[DFT (PBEsol)] SSe2Sr3 (P-3m1), +1% [1-100] uniaxial strain, lateral dimensions fixed (remark: without LO-TO splitting): top optical phonon = 228 cm⁻¹
[EAM (force field)] CuNi7 (Fm-3m), using the Pd7Cu cell parameters (remark: without LO-TO splitting): top optical phonon = 151 cm⁻¹
[DFT (r2SCAN)] Ba3La4O9 (R32) (remark: without LO-TO splitting): top optical phonon = 593 cm⁻¹
[hybrid DFT (HSE06)] IrRhHgGa (F-43m) (remark: without LO-TO splitting): top optical phonon = 181 cm⁻¹
[DFT (PBEsol)] Cu2TiS3 (C2/m) (remark: without LO-TO splitting): top optical phonon = 389 cm⁻¹
[PET-OMAD-S (machine-learned potential)] CdS2Sn (P4/mmm) (remark: without LO-TO splitting): top optical phonon = 195 cm⁻¹
[DFT (PBEsol)] full-Heusler Fe2GaV (remark: without LO-TO splitting): top optical phonon = 305 cm⁻¹
[DFT (r2SCAN)] Cu5Ti (Cmmm), using the TiPt5 cell parameters (remark: without LO-TO splitting): top optical phonon = 175 cm⁻¹
[DFT (PBEsol)] GaRh2Zr (I4/mmm) (remark: without LO-TO splitting): top optical phonon = 225 cm⁻¹
[DFT (PBEsol)] In2PdPt (Fm-3m) (remark: without LO-TO splitting): top optical phonon = 148 cm⁻¹
[DFT (r2SCAN)] GaIn3S3Te (Pm), (001) plane strained biaxially by +1.5%, remaining dimensions unchanged (remark: without LO-TO splitting): top optical phonon = 334 cm⁻¹
[hybrid DFT (HSE06)] Cl6SnZr (R-3), +1.6% [0001] uniaxial strain (remark: without LO-TO splitting): top optical phonon = 326 cm⁻¹
[PET-OMat-S (machine-learned potential)] Al2C2HfTi3 (P3m1) (remark: without LO-TO splitting): top optical phonon = 632 cm⁻¹
[MACE-MPA-0 (machine-learned potential)] CaCoP2Rh (I-4m2), shear strain of +1.5% between the [110] and [001] directions (remark: without LO-TO splitting): top optical phonon = 339 cm⁻¹
[DFT (PBEsol)] Zr2PdCu3Al2 (P3m1) (remark: without LO-TO splitting): top optical phonon = 328 cm⁻¹
[SevenNet-l3i5 (machine-learned potential)] AlNi2Si (Fm-3m), using the Ru2AlSi cell parameters (remark: without LO-TO splitting): top optical phonon = 245 cm⁻¹
[PET-OMat-S (machine-learned potential)] ordered Cd0.5Zn0.5Te (Pmm2), (001) in-plane biaxial strain of +2% (remark: without LO-TO splitting): top optical phonon = 173 cm⁻¹
[DFT (LDA)] AlISe (C2/m) (remark: without LO-TO splitting): top optical phonon = 426 cm⁻¹
[SevenNet-0+D3(BJ) (machine-learned potential)] AuS2Sb (Pnma) (remark: without LO-TO splitting): top optical phonon = 320 cm⁻¹
[DFT (r2SCAN)] InAl3N3As (Pm), at 16 GPa (remark: without LO-TO splitting): top optical phonon = 800 cm⁻¹
[DFT (PBEsol)] Al2Si4Ta3 (C2) (remark: without LO-TO splitting): top optical phonon = 398 cm⁻¹
[hybrid DFT (HSE06)] Si2SnGe (Cc), -1% uniaxial strain along [001] (remark: without LO-TO splitting): top optical phonon = 499 cm⁻¹
[DFT (r2SCAN)] chalcopyrite CdP2Si (remark: without LO-TO splitting): top optical phonon = 477 cm⁻¹
[HSE06+D3] BiS3Si (P-31m) (remark: without LO-TO splitting): top optical phonon = 599 cm⁻¹
[DFT (r2SCAN)] Al3GaMg2O8 (Cm) (remark: without LO-TO splitting): top optical phonon = 792 cm⁻¹
[DFT (PBEsol)] Au2F6Ti (P-31m), using the Ag2TiF6 cell parameters (remark: without LO-TO splitting): top optical phonon = 590 cm⁻¹
[r²SCAN+D3(BJ)] ZrPtSe2Te2 (P3m1) (remark: without LO-TO splitting): top optical phonon = 243 cm⁻¹
[DFT (PBEsol)] As3LiO8 (C2/m) (remark: without LO-TO splitting): top optical phonon = 979 cm⁻¹
[DFT (LDA)] F8OW2 (C2/m) (remark: without LO-TO splitting): top optical phonon = 897 cm⁻¹
[MACE-MPA-0 (machine-learned potential)] LaSc2NC2 (P-3m1) (remark: without LO-TO splitting): top optical phonon = 468 cm⁻¹
[DFT (PBEsol)] BMg3N3 (P4/mmm), pressurized to 16 GPa (remark: without LO-TO splitting): top optical phonon = 1823 cm⁻¹
[PET-OMat-S (machine-learned potential)] AlIn4P4Sb (R3m) (remark: without LO-TO splitting): top optical phonon = 413 cm⁻¹